Simulation summary

Hf0.5Zr0.5O2 (polar orthorhombic, Pca2_1) with Ca on 3.12% of cation sites and O-site vacancies of which 1.56% of O sites are compensating and 1.56% uncompensated (zero pressure, single Zr16Hf15CaO62 SQS realization, uniform (no nucleation or domain walls) switching through the tetragonal phase) was studied in PBEsol (remark: not checked against measurements), where its switching barrier equals 49.1 meV per formula unit, its energy of the reversed state relative to the start, with the dopants left in place equals 19.9 meV per formula unit and its spontaneous polarization (half the charge switched along c) equals 49.6 μC/cm². Within r2SCAN+rVV10, atomic F adsorbed on fluorinated monoclinic ZrO2(-111), with 18.0 F per nm² (coverage of 0.75 nm⁻²) (remark: the surface is metastable, as it has a lower form; a bond of the surface opens) is found to have a shortest bond from adsorbate F to surface Zr of 1.94 Å. the Si-terminated C49-TiSi2(021) slab (cell edges a < c < b) with adsorbed SiH3F was studied in rev-vdW-DF2, where its shortest bond from adsorbate Si to surface Si equals 2.89 Å, its shortest bond from adsorbate Si to surface Ti equals 3.15 Å, its shortest bond from adsorbate H to surface Ti equals 1.91 Å, its F-Si bond length within the adsorbate equals 1.63 Å and its longest Si-H bond length within the adsorbate equals 1.54 Å. Within HSE06, a defect pair of a H interstitial defect and a substitutional C dopant in elemental silicon (Si) (q = 0, S = 1/2, approximately C_3v symmetry) is found to have a net spin on all the C atoms of 0.06 electrons, a net spin on all the H atoms of 0.13 electrons and a net spin on all the Si atoms of 0.81 electrons. Within r2SCAN + harmonic transition-state theory, vacant O site near the boundary between non-crystalline SiO2 and non-crystalline InGaZnO4 (model 2) (5.4 Å into the amorphous SiO2 from interface 1, total charge 0, reaction: Si-Si + H2S → Si-SH + H-Si) (remark: one path at one site in one model; an end point may not be fully relaxed; more than one step, with one saddle converged; the path dips below its start; only H's modes are counted; no tunnelling; not checked against measurements) is found to have a kinetic isotope effect on the forward rate, hydrogen over deuterium (at 125 °C) of 2.2 and a kinetic isotope effect on the forward rate, hydrogen over deuterium (at 400 °C) of 1.8. Within HSE06 ΔSCF on r2SCAN geometries, an In atom (with a share of the trapped electrons; neighbours O at 2.20 and 2.35 Å; nearest metal Zn at 3.32 Å; 3.19 Å from the defect) at interstitial H (charge -1; as a hydroxyl; nearest metals Ga at 2.5 Å, Zn at 2.5 Å, Ga at 2.9 Å, Zn at 2.9 Å and Zn at 3.2 Å) in amorphous InGaZnO4 of low density (4.75 g/cm³) (remark: not checked against measurements; a learned potential made the glass; metals trap two of the electrons, and in HSE06 such forms are almost never as stable as charge +1; includes a lasting rearrangement of the glass; without the cell's charged background, about 0.2 eV higher per unit of positive charge) is found to have a core-level In 3d binding-energy shift (relative to its element's mean in the defect-free film) of -0.36 eV. A defect pair of Si replacing Hf and C replacing O in hafnium zirconate (HfZrO4) (Pc) (polar orthorhombic phase, Hf and Zr in alternate (001) planes, charge -2, on the O site with 2 Hf at 2.13 to 2.25 Å and 2 Zr at 2.13 to 2.26 Å, atom: Si with 3 O at 1.68 to 1.71 Å and 1 C at 1.82 Å, part of the defect) was studied in PBEsol ΔSCF on r2SCAN geometries (remark: such values missed their lab check; the frozen core may make Si's shifts 10 to 20% too large), where its core-level Si 2p binding-energy shift (relative to Si on Hf's site at charge 0) equals -1.57 eV. An O atom (bonded to 4 In; 3.26 Å from the defect) at interstitial H (charge -1; as H on metal; nearest metals In at 1.7 Å, Zn at 2.8 Å, In at 3.1 Å, Ga at 3.2 Å and Ga at 3.2 Å) in amorphous In-Ga-Zn oxide (In:Ga:Zn = 3:2:1) was studied in r2SCAN (remark: not checked against measurements; a learned potential made the glass; usually not the lowest form at this charge; without the cell's charged background, about 0.2 eV higher per unit of positive charge; with the core hole its sign may differ), where its initial-state O 1s binding-energy shift (relative to its element's mean in the defect-free film) equals -0.42 eV and its initial-state O 1s binding-energy shift (relative to the same atom without the defect) equals -0.12 eV. gaseous TiH(NHMe)3⁺ (doublet, rearranged, cation of: hydridotris(methylamido)titanium) was studied in ωB97X-D3(BJ), where its Hirshfeld charge on the Ti atom equals 0.64 e and its Hirshfeld spin population on the Ti atom equals 0.98. the aqueous reaction H2O + S(GeH3)(GeH2OH) → GeH2(OH)2 + SH(GeH3) (undissociated molecules at 1 mol/L in pure water, no explicit solvent) was studied in ωB97M-V/SMD//B3LYP-D4 (remark: checked against only a few measurements), where its Gibbs energy of reaction at 25 °C equals 7.0 kJ/mol and its electronic energy of reaction equals 27.6 kJ/mol. Within r2SCAN+rVV10 on rescaled rev-vdW-DF2 geometries, a ferromagnetic Ni(111) slab with one N-for-Ni substitution 2.0 Å below the surface (relaxed N position: off-site) (remark: the same calculation in rev-vdW-DF2 missed its lab check on pure metals) is found to have a substitution energy (N taken from gaseous NH3 minus 3/2 H2, Ni returned to ferromagnetic solid Ni) of 2.48 eV and a segregation energy (from the like site 4.0 Å deep, negative if this site is favored) of -0.55 eV. A free-standing 1.35 nm thick (110) film of wolfram (W) (Im-3m) (6-layer slab at 300 K, current in the [1-1-1] direction) was studied in PBEsol on rescaled r2SCAN geometries (remark: not checked against measurements), where its ballistic conductance per width (Fermi level shifted by -0.2 eV) equals 19.7 G₀/nm, its ballistic conductance per width (Fermi level shifted by -0.1 eV) equals 19.4 G₀/nm, its ballistic conductance per width (Fermi level shifted by +0.1 eV) equals 21.5 G₀/nm and its ballistic conductance per width (Fermi level shifted by +0.2 eV) equals 23.0 G₀/nm.